Simulation summary

1. MoCo3Si4 [#146], -1% (0001) biaxial strain: PBEsol density of states within about 0.2 eV of the Fermi energy 0.738 states/eV per atom, strain energy 2.507 meV per atom, average in-plane stress (tensile positive) -3.458 GPa
2. RbK4CuAs2 [#166]: r2SCAN theoretical energy gap 1.14 eV
3. CuInSn [#119]: PBEsol volume 20.8 Å³/atom
4. C2H8ZnN2O4Te2 [P21/c], at 8 GPa: r²SCAN+rVV10 theoretical energy gap 2.29 eV